Compound; Symmetry; System; Method; Remark; Result
Ta2Hf2C3; C2/m; -; DFT (PBEsol); -; average volume per atom 13.0 Å³/atom
Cs2Cd2SnTe4 (010) surface; C2/m; thickness t = 4.6 Å; HSE06 hybrid DFT; -; electron affinity (EA) 2.51 eV
BaGa2Ge2 (010) surface; Cmcm; thickness t = 10.7 Å; r2SCAN meta-GGA; -; N(E) within ~0.2 eV of EF 0.348 states/eV per atom
La3AgN; Cmcm; neutral N_i center, supercell size: 30 atoms, reference: pure elements; r2SCAN meta-GGA; doubtful: it includes the strain energy of another functional's geometry; E_f -2.01 eV
Ge2O3; R-3; 2D slab, 2 monolayers; r²SCAN+rVV10; -; "average distance from each atom to its closest neighbor 1.904 Å; thickness between the outermost atoms 10.65 Å; average interlayer distance d 6.559 Å"
RbAlS2; Ama2; I_S center (5-fold site), substitution level 1/16; DFT-LDA; -; "net spin magnetization integrated over the cell 1.002 Bohr magnetons; largest local spin magnetic moment μ_spin 0.111 Bohr magnetons"
AlGaGe2O7; Cc; -; TPSS; -; electron band mass 0.34 mₑ
In5Ga3As8; Pm; neutral V_In center (site 4 of 5), supercell size: 32 atoms, reference: pure elements; r²SCAN+rVV10; doubtful; E_f 3.64 eV
VNi2Ge; -; (010)-oriented film, thickness t ≈ 8 Å (ordered-cell indices), Co substitution at the outermost Ni sites; r2SCAN meta-GGA; -; work function 4.64 eV
TaNb5As3P3; Imm2; neutral P_As center (site 3 of 3), cell size N_atoms = 48; r2SCAN meta-GGA; -; "average outward displacement of the defect's nearest neighbors -0.047 Å; max. displacement of host atoms 0.048 Å"
MgLa2IrRh2Ga4; I212121; -; OFR2; -; N(E) within ~0.4 eV of EF 0.711 states/eV per atom
Hf3Zr2ScCoBi2; Ama2; -; r²SCAN+rVV10; -; "N(E) within ~0.4 eV of EF 0.803 states/eV per atom; enthalpy of mixing ΔH_mix from the Amm2 end members Hf4Zr2CoBi2 and Zr2Sc4CoBi2 22.47 meV/atom"
Ba2LaRuO6; P-1; P substituting for Ru, 1 in 4; BLYP; not the ground state; "net spin magnetization integrated over the cell 9 Bohr magnetons; largest local spin magnetic moment μ_spin 1.863 Bohr magnetons"
VCrFe4Pt18; I4/mmm; -; r2SCAN meta-GGA; not the ground state; E_form -0.34 eV/atom
CdHg3Se2Te2 (11-20) surface; R3m; thickness t = 6.7 Å; HSE06 hybrid DFT; -; electron affinity (EA) 4.04 eV
PbGe11O16; C222; -; DFT (PBEsol); -; electron band mass 0.47 mₑ
Ba2Sr6Au (111) surface; Fm-3m; thickness t = 21.1 Å; PET-OMat-S (machine-learned potential); -; E_surf 0.19 J/m2
RuN2; Pnnm; (100) surface, 4.1 Å film; HSE06 hybrid DFT; doubtful: it includes the strain energy of another functional's geometry; E_surf 2.70 J/m2
WMo2O6; P42/mnm; (001) surface, 12.1 Å film; DFT (PBEsol); -; work function 3.60 eV
FePd2Cu (100) surface; I4/mmm; thickness t = 3.9 Å; DFT (PBEsol); -; calculated Eg 0.00 eV
TbPo (110) surface; Fm-3m; thickness t = 9.0 Å; HSE06 hybrid DFT; doubtful; N(E) within ~0.2 eV of EF 0.594 states/eV per atom
YVN2; P63/mmc; neutral Y-on-V antisite, 32-atom cell; DFT-LDA; -; calculated electronic gap between occupied and empty levels 0.000 eV
InGa2P2Sb (010) surface; Imm2; thickness t = 6.2 Å; r2SCAN meta-GGA; -; E_surf 0.71 J/m2
SrPd2Al (100) surface; Pmmn; thickness t = 8.6 Å; HSE06 hybrid DFT; doubtful: it includes the strain energy of another functional's geometry; E_surf 1.01 J/m2
CsLiCd3O4; Cm; neutral V_Cd center (site 3 of 3), supercell size: 27 atoms, reference: pure elements; r2SCAN meta-GGA; -; E_f 4.49 eV
Pt7Ni4 (100) surface; P-1; thickness t = 9.1 Å; DFT (PBEsol); -; work function 5.40 eV
Zr2WMo3; R-3m; neutral W_Zr center, cell size N_atoms = 24; HSE06 hybrid DFT; -; N(E) within ~0.4 eV of EF 0.396 states/eV per atom
Ga2AlBAs4 (11-20) surface; R3m; thickness t = 3.9 Å; sX-LDA; -; calculated Eg^dir 2.122 eV
Mg4IrCu; I422; Pb_Mg center, substitution level 1/32; MACE-MPA-0 (machine-learned potential); -; ΔE_sub 0.60 eV
Ag2In2STe2Se; C2; -; vdW-DF2; -; bulk modulus B 33 GPa
CuMoO4-III (010) surface; -; thickness t = 9.7 Å; HSE06 hybrid DFT; not the ground state; VBM depth below vacuum 8.23 eV
FeCo2B (010) surface; Pnma; thickness t = 9.8 Å; DFT (PBEsol); -; E_surf 3.31 J/m2